| Crystal | Space group | Functional | Directional harmonic mean hole mass ⟨1/m_h*⟩⁻¹ [m_0] |
|---|---|---|---|
| SnGeSi8 | Cm | r²SCAN | 0.214 |
| orthorhombic GaAl2PSb2 | Imm2 | r2SCAN+SOC | 0.181 |